According to HSE06 hybrid DFT, Sn on Ga's site near the interface of amorphous Al2O3 on β-Ga2O3(-201) (at a depth of 0.5 Å inside the β-Ga$_2$O$_3$, measured from interface 1) (remark: one site in one model; shallow levels aren't counted) has a stable charge across the gap of β-Ga2O3 of 1 e.